Er5TlGa2 [I4/mcm]; DFT-r2SCAN; bulk elastic modulus: 67 GPa
ScK₃F₆ [Ia-3, No. 206]; r2SCAN+rVV10; V/N: 18.2 A^3/atom
GaSr₃NaSbAsTe₂ [P2₁/c, No. 14]; r2SCAN+rVV10; formation enthalpy: -1.32 eV per atom
CdTlF₃ [P4/nmm, No. 129]; DFT-HSE06; theoretical Eg (direct): 4.27 eV
SnRuReSc₃Cs [I4/mmm, No. 139]; DFT-r2SCAN; formation enthalpy: -0.28 eV per atom
SnPb₇Cs₈O₁₂ [P1, No. 1]; DD-RSH-CAM; theoretical band gap energy Eg from DD-RSH-CAM: 4.14 eV
Ir₁₃Cu₂O₃₀ [Pm, No. 6]; DFT-r2SCAN (remark: the magnetic order is undecided); largest local moment: 0.56 Bohr magnetons; magnetization: 0.03 T; unsigned degree of spin polarisation at EF: 0.00 %; E(lowest non-FM order) − E(FM): -3 meV per magnetic atom
Ta₅SeS₂ [Pm, No. 6]; r2SCAN+D4; largest local moment: 0.17 Bohr magnetons; magnetization: 0.00 T; unsigned degree of spin polarisation at EF: 0.00 %
ScBi₃S₆ [R-3, No. 148], (11-20)-oriented surface; r2SCAN+rVV10; surface energy σ: 0.41 J/m^2
Cu8PdO9 [C2/c]; DFT-HSE06; net spin moment: 0.00 μ_B/atom
half-Heusler TiFeTe, O interstitial defect; DFT-r2SCAN; O–host binding energy for a single guest atom: 0.62 eV; relaxation volume Ω_rel of an interstitial oxygen atom: 9.8 Å³; change in total magnetic moment of the cell on adding one O atom: 0.00 Bohr magnetons
Ag4TiSn3Te8 [R-3m]; DFT-r2SCAN (remark: the magnetic order is undecided); largest local moment: 0.81 Bohr magnetons; magnetization: 0.02 T; unsigned degree of spin polarisation at EF: 3 %; E(lowest non-FM order) − E(FM): 2 meV per magnetic atom